Within r²SCAN + a Boltzmann size-effect model, ScGe (space group Cmcm) ((101) top surface, current along [10-1], single crystal with fully diffuse surfaces) (remark: not checked against measurements; its bulk resistivity comes from a calculation that missed its lab check) is found to have a ρ<sub>film</sub> (5 nm, 295 K) of 71.3 micro-ohm cm, a ρ<sub>film</sub> (10 nm, 295 K) of 55.9 micro-ohm cm and a ρ<sub>film</sub> (20 nm, 295 K) of 47.3 micro-ohm cm.

Within r²SCAN + a Boltzmann size-effect model, NiAs-type SnIr (space group P6<sub>3</sub>/mmc) ((0001) top surface, current in that plane and perpendicular to [11-20], single crystal with fully diffuse surfaces) (remark: not checked against measurements; its bulk resistivity comes from a calculation that missed its lab check) is found to have a ρ<sub>film</sub> (5 nm, 295 K) of 18.9 micro-ohm cm, a ρ<sub>film</sub> (10 nm, 295 K) of 13.3 micro-ohm cm and a ρ<sub>film</sub> (20 nm, 295 K) of 10.4 micro-ohm cm.

IrZr (space group Cmcm) ((001) top surface, current in that plane and perpendicular to [100], single crystal with fully diffuse surfaces) was studied in r²SCAN + a Boltzmann size-effect model (remark: not checked against measurements; its bulk resistivity comes from a calculation that missed its lab check), where its ρ<sub>film</sub> (5 nm, 295 K) equals 97.8 micro-ohm cm, its ρ<sub>film</sub> (10 nm, 295 K) equals 71.4 micro-ohm cm and its ρ<sub>film</sub> (20 nm, 295 K) equals 56.9 micro-ohm cm.

Within r²SCAN + a Boltzmann size-effect model, ZrNi2Si2 (space group I4/mmm) ((001) top surface, current along [100], single crystal with fully diffuse surfaces) (remark: not checked against measurements; its bulk resistivity comes from a calculation that missed its lab check) is found to have a ρ<sub>film</sub> (5 nm, 295 K) of 28.2 micro-ohm cm, a ρ<sub>film</sub> (10 nm, 295 K) of 22.6 micro-ohm cm and a ρ<sub>film</sub> (20 nm, 295 K) of 19.2 micro-ohm cm.

Pt<sub>2</sub>Mo (space group Immm) ((101) top surface, current in that plane and perpendicular to [010], single crystal with fully diffuse surfaces) was studied in PBEsol + a Boltzmann size-effect model (remark: not checked against measurements; its bulk resistivity comes from a calculation that missed its lab check; the lattice has imaginary phonons at 295 K in one or more functionals), where its ρ<sub>film</sub> (5 nm, 295 K) equals 41.1 micro-ohm cm, its ρ<sub>film</sub> (10 nm, 295 K) equals 32.0 micro-ohm cm and its ρ<sub>film</sub> (20 nm, 295 K) equals 27.5 micro-ohm cm.

Co<sub>2</sub>HfSi<sub>2</sub> (space group I4/mmm) ((111) top surface, current along [1-10], single crystal with fully diffuse surfaces) was studied in r²SCAN + a Boltzmann size-effect model (remark: not checked against measurements; its bulk resistivity comes from a calculation that missed its lab check), where its ρ<sub>film</sub> (5 nm, 295 K) equals 30.9 micro-ohm cm, its ρ<sub>film</sub> (10 nm, 295 K) equals 24.6 micro-ohm cm and its ρ<sub>film</sub> (20 nm, 295 K) equals 21.1 micro-ohm cm.

V<sub>3</sub>B<sub>4</sub> (space group Immm) ((010) top surface, current along [100], single crystal with fully diffuse surfaces) was studied in r²SCAN + a Boltzmann size-effect model (remark: not checked against measurements; its bulk resistivity comes from a calculation that missed its lab check), where its ρ<sub>film</sub> (5 nm, 295 K) equals 17.5 micro-ohm cm, its ρ<sub>film</sub> (10 nm, 295 K) equals 13.0 micro-ohm cm and its ρ<sub>film</sub> (20 nm, 295 K) equals 10.6 micro-ohm cm.

Within r²SCAN + a Boltzmann size-effect model, CoW<sub>2</sub>B<sub>2</sub> (space group Immm) ((011) top surface, current in that plane and perpendicular to [100], single crystal with fully diffuse surfaces) (remark: not checked against measurements; its bulk resistivity comes from a calculation that missed its lab check) is found to have a ρ<sub>film</sub> (5 nm, 295 K) of 34.3 micro-ohm cm, a ρ<sub>film</sub> (10 nm, 295 K) of 28.0 micro-ohm cm and a ρ<sub>film</sub> (20 nm, 295 K) of 24.7 micro-ohm cm.

Within r²SCAN + a Boltzmann size-effect model, SnNb<sub>2</sub>C MAX phase ((0001) top surface, current along [11-20], single crystal with fully diffuse surfaces) (remark: not checked against measurements; its bulk resistivity comes from a calculation that missed its lab check) is found to have a ρ<sub>film</sub> (5 nm, 295 K) of 19.5 micro-ohm cm, a ρ<sub>film</sub> (10 nm, 295 K) of 16.8 micro-ohm cm and a ρ<sub>film</sub> (20 nm, 295 K) of 15.4 micro-ohm cm.

anti-NiAs-type RhB ((11-20) top surface, current along [0001], single crystal with fully diffuse surfaces) was studied in r²SCAN + a Boltzmann size-effect model (remark: not checked against measurements; its bulk resistivity comes from a calculation that missed its lab check), where its ρ<sub>film</sub> (5 nm, 295 K) equals 14.5 micro-ohm cm, its ρ<sub>film</sub> (10 nm, 295 K) equals 10.4 micro-ohm cm and its ρ<sub>film</sub> (20 nm, 295 K) equals 8.12 micro-ohm cm.

Mg (space group Im-3m) ((110) top surface, current in that plane and perpendicular to [1-11], single crystal with fully diffuse surfaces) was studied in r²SCAN + a Boltzmann size-effect model (remark: the phonons aren't converged; the lattice has imaginary phonons at 295 K in one or more functionals), where its ρ<sub>film</sub> (5 nm, 295 K) equals 13.6 micro-ohm cm, its ρ<sub>film</sub> (10 nm, 295 K) equals 10.2 micro-ohm cm and its ρ<sub>film</sub> (20 nm, 295 K) equals 8.21 micro-ohm cm.

L12 Ir<sub>3</sub>Hf ((110) top surface, current along [001], single crystal with fully diffuse surfaces) was studied in r²SCAN + a Boltzmann size-effect model (remark: not checked against measurements; its bulk resistivity comes from a calculation that missed its lab check), where its ρ<sub>film</sub> (5 nm, 295 K) equals 18.9 micro-ohm cm, its ρ<sub>film</sub> (10 nm, 295 K) equals 14.9 micro-ohm cm and its ρ<sub>film</sub> (20 nm, 295 K) equals 12.7 micro-ohm cm.

SnNi<sub>3</sub> (space group Pmmn) (averaged over orientations, single crystal with fully diffuse surfaces, with the a axis shorter than b) was studied in PBEsol + a Boltzmann size-effect model (remark: not checked against measurements; its bulk resistivity comes from a calculation that missed its lab check), where its ρ<sub>film</sub> (5 nm, 295 K) equals 17.3 micro-ohm cm, its ρ<sub>film</sub> (10 nm, 295 K) equals 12.6 micro-ohm cm, its ρ<sub>film</sub> (20 nm, 295 K) equals 10.0 micro-ohm cm and its ρ<sub>film</sub> (50 nm, 295 K) equals 8.47 micro-ohm cm.

Within RPBE + a Boltzmann size-effect model, cubic ZrP (averaged over orientations, single crystal with fully diffuse surfaces) (remark: not checked against measurements; its bulk resistivity comes from a calculation that missed its lab check) is found to have a ρ<sub>film</sub> (5 nm, 295 K) of 39.0 micro-ohm cm, a ρ<sub>film</sub> (10 nm, 295 K) of 33.9 micro-ohm cm, a ρ<sub>film</sub> (20 nm, 295 K) of 31.5 micro-ohm cm and a ρ<sub>film</sub> (50 nm, 295 K) of 30.2 micro-ohm cm.

Within r²SCAN + a Boltzmann size-effect model, L12 Ga<sub>3</sub>Sc ((111) top surface, current along [10-1], single crystal with fully diffuse surfaces) (remark: not checked against measurements; its bulk resistivity comes from a calculation that missed its lab check) is found to have a ρ<sub>film</sub> (5 nm, 295 K) of 20.1 micro-ohm cm, a ρ<sub>film</sub> (10 nm, 295 K) of 16.4 micro-ohm cm and a ρ<sub>film</sub> (20 nm, 295 K) of 14.4 micro-ohm cm.

β-WB (space group Cmcm) ((011) top surface, current in that plane and perpendicular to [100], single crystal with fully diffuse surfaces) was studied in r²SCAN + a Boltzmann size-effect model (remark: not checked against measurements; its bulk resistivity comes from a calculation that missed its lab check), where its ρ<sub>film</sub> (5 nm, 295 K) equals 19.4 micro-ohm cm, its ρ<sub>film</sub> (10 nm, 295 K) equals 15.8 micro-ohm cm and its ρ<sub>film</sub> (20 nm, 295 K) equals 13.9 micro-ohm cm.

Ni<sub>2</sub>CaGe<sub>2</sub> (space group I4/mmm) (averaged over orientations, single crystal with fully diffuse surfaces) was studied in r²SCAN + a Boltzmann size-effect model (remark: not checked against measurements; its bulk resistivity comes from a calculation that missed its lab check), where its ρ<sub>film</sub> (5 nm, 295 K) equals 28.3 micro-ohm cm, its ρ<sub>film</sub> (10 nm, 295 K) equals 23.2 micro-ohm cm, its ρ<sub>film</sub> (20 nm, 295 K) equals 20.7 micro-ohm cm and its ρ<sub>film</sub> (50 nm, 295 K) equals 19.3 micro-ohm cm.

GaRhLi<sub>2</sub> (space group F-43m) (averaged over orientations, single crystal with fully diffuse surfaces) was studied in r²SCAN with spin–orbit coupling + a Boltzmann size-effect model (remark: not checked against measurements; its bulk resistivity comes from a calculation that missed its lab check), where its ρ<sub>film</sub> (5 nm, 295 K) equals 17.2 micro-ohm cm, its ρ<sub>film</sub> (10 nm, 295 K) equals 12.8 micro-ohm cm, its ρ<sub>film</sub> (20 nm, 295 K) equals 10.5 micro-ohm cm and its ρ<sub>film</sub> (50 nm, 295 K) equals 9.13 micro-ohm cm.

Within r²SCAN + a Boltzmann size-effect model, fluorite-type Al<sub>2</sub>Pt (space group Fm-3m) ((111) top surface, current in that plane and perpendicular to [10-1], single crystal with fully diffuse surfaces) (remark: not checked against measurements; its bulk resistivity comes from a calculation that missed its lab check) is found to have a ρ<sub>film</sub> (5 nm, 295 K) of 15.3 micro-ohm cm, a ρ<sub>film</sub> (10 nm, 295 K) of 11.0 micro-ohm cm and a ρ<sub>film</sub> (20 nm, 295 K) of 8.73 micro-ohm cm.

Al<sub>3</sub>Ni<sub>5</sub> (space group Cmmm) ((100) top surface, current in that plane and perpendicular to [001], single crystal with fully diffuse surfaces, with the a axis shorter than b) was studied in r²SCAN + a Boltzmann size-effect model (remark: not checked against measurements; its bulk resistivity comes from a calculation that missed its lab check), where its ρ<sub>film</sub> (5 nm, 295 K) equals 41.8 micro-ohm cm, its ρ<sub>film</sub> (10 nm, 295 K) equals 30.8 micro-ohm cm and its ρ<sub>film</sub> (20 nm, 295 K) equals 24.6 micro-ohm cm.

TiAl3-type Pd<sub>3</sub>Ta ((101) top surface, current along [010], single crystal with fully diffuse surfaces) was studied in r²SCAN + a Boltzmann size-effect model (remark: not checked against measurements; its bulk resistivity comes from a calculation that missed its lab check), where its ρ<sub>film</sub> (5 nm, 295 K) equals 17.6 micro-ohm cm, its ρ<sub>film</sub> (10 nm, 295 K) equals 13.7 micro-ohm cm and its ρ<sub>film</sub> (20 nm, 295 K) equals 11.4 micro-ohm cm.

AlRhLi<sub>2</sub> (space group F-43m) (averaged over orientations, single crystal with fully diffuse surfaces) was studied in PBEsol + a Boltzmann size-effect model (remark: not checked against measurements; its bulk resistivity comes from a calculation that missed its lab check), where its ρ<sub>film</sub> (5 nm, 295 K) equals 15.7 micro-ohm cm, its ρ<sub>film</sub> (10 nm, 295 K) equals 11.5 micro-ohm cm, its ρ<sub>film</sub> (20 nm, 295 K) equals 9.22 micro-ohm cm and its ρ<sub>film</sub> (50 nm, 295 K) equals 7.84 micro-ohm cm.

Within r²SCAN + a Boltzmann size-effect model, YNi4B (space group P6/mmm) ((10-10) top surface, current along [-12-10], single crystal with fully diffuse surfaces) (remark: not checked against measurements; its bulk resistivity comes from a calculation that missed its lab check) is found to have a ρ<sub>film</sub> (5 nm, 295 K) of 48.6 micro-ohm cm, a ρ<sub>film</sub> (10 nm, 295 K) of 39.0 micro-ohm cm and a ρ<sub>film</sub> (20 nm, 295 K) of 33.8 micro-ohm cm.

hexagonal WC ((0001) top surface, current along [11-20], single crystal with fully diffuse surfaces) was studied in r²SCAN + a Boltzmann size-effect model (remark: not checked against measurements; its bulk resistivity comes from a calculation that missed its lab check), where its ρ<sub>film</sub> (5 nm, 295 K) equals 25.6 micro-ohm cm, its ρ<sub>film</sub> (10 nm, 295 K) equals 20.1 micro-ohm cm and its ρ<sub>film</sub> (20 nm, 295 K) equals 16.7 micro-ohm cm.

Pd3In (space group Pm-3m) ((110) top surface, current in that plane and perpendicular to [001], single crystal with fully diffuse surfaces) was studied in r²SCAN + a Boltzmann size-effect model (remark: not checked against measurements; its bulk resistivity comes from a calculation that missed its lab check), where its ρ<sub>film</sub> (5 nm, 295 K) equals 22.8 micro-ohm cm, its ρ<sub>film</sub> (10 nm, 295 K) equals 16.3 micro-ohm cm and its ρ<sub>film</sub> (20 nm, 295 K) equals 13.0 micro-ohm cm.

Within PBEsol + a Boltzmann size-effect model, hcp Re (space group P63/mmc) ((11-20) top surface, current along [0001], single crystal with fully diffuse surfaces) (remark: the lattice has imaginary phonons at 295 K in one or more functionals) is found to have a ρ<sub>film</sub> (5 nm, 295 K) of 14.0 micro-ohm cm, a ρ<sub>film</sub> (10 nm, 295 K) of 11.8 micro-ohm cm and a ρ<sub>film</sub> (20 nm, 295 K) of 10.6 micro-ohm cm.

Within r²SCAN + a Boltzmann size-effect model, L12 InMg<sub>3</sub> ((001) top surface, current along [100], single crystal with fully diffuse surfaces) (remark: not checked against measurements; its bulk resistivity comes from a calculation that missed its lab check) is found to have a ρ<sub>film</sub> (5 nm, 295 K) of 13.9 micro-ohm cm, a ρ<sub>film</sub> (10 nm, 295 K) of 10.3 micro-ohm cm and a ρ<sub>film</sub> (20 nm, 295 K) of 8.24 micro-ohm cm.

Within PBEsol + a Boltzmann size-effect model, In<sub>2</sub>IrLi (space group Fm-3m) (averaged over orientations, single crystal with fully diffuse surfaces) (remark: not checked against measurements; its bulk resistivity comes from a calculation that missed its lab check) is found to have a ρ<sub>film</sub> (5 nm, 295 K) of 17.8 micro-ohm cm, a ρ<sub>film</sub> (10 nm, 295 K) of 13.4 micro-ohm cm, a ρ<sub>film</sub> (20 nm, 295 K) of 11.0 micro-ohm cm and a ρ<sub>film</sub> (50 nm, 295 K) of 9.60 micro-ohm cm.

Within r²SCAN + a Boltzmann size-effect model, YPd2Si2 (space group I4/mmm) ((100) top surface, current along [010], single crystal with fully diffuse surfaces) (remark: not checked against measurements; its bulk resistivity comes from a calculation that missed its lab check) is found to have a ρ<sub>film</sub> (5 nm, 295 K) of 34.9 micro-ohm cm, a ρ<sub>film</sub> (10 nm, 295 K) of 27.7 micro-ohm cm and a ρ<sub>film</sub> (20 nm, 295 K) of 24.0 micro-ohm cm.

Within r²SCAN with spin–orbit coupling + a Boltzmann size-effect model, L12 ScIr3 (space group Pm-3m) (averaged over orientations, single crystal with fully diffuse surfaces) (remark: not checked against measurements; its bulk resistivity comes from a calculation that missed its lab check) is found to have a ρ<sub>film</sub> (5 nm, 295 K) of 35.4 micro-ohm cm, a ρ<sub>film</sub> (10 nm, 295 K) of 31.5 micro-ohm cm, a ρ<sub>film</sub> (20 nm, 295 K) of 29.7 micro-ohm cm and a ρ<sub>film</sub> (50 nm, 295 K) of 28.6 micro-ohm cm.

Mg2Cu3Si (space group P63/mmc) ((10-11) top surface, current in that plane and perpendicular to [-12-10], single crystal with fully diffuse surfaces) was studied in r²SCAN + a Boltzmann size-effect model (remark: not checked against measurements; its bulk resistivity comes from a calculation that missed its lab check), where its ρ<sub>film</sub> (5 nm, 295 K) equals 15.7 micro-ohm cm, its ρ<sub>film</sub> (10 nm, 295 K) equals 11.3 micro-ohm cm and its ρ<sub>film</sub> (20 nm, 295 K) equals 8.64 micro-ohm cm.

BePd<sub>2</sub> (space group I4/mmm) (averaged over orientations, single crystal with fully diffuse surfaces) was studied in r²SCAN + a Boltzmann size-effect model (remark: not checked against measurements; its bulk resistivity comes from a calculation that missed its lab check), where its ρ<sub>film</sub> (5 nm, 295 K) equals 11.6 micro-ohm cm, its ρ<sub>film</sub> (10 nm, 295 K) equals 7.92 micro-ohm cm, its ρ<sub>film</sub> (20 nm, 295 K) equals 5.82 micro-ohm cm and its ρ<sub>film</sub> (50 nm, 295 K) equals 4.42 micro-ohm cm.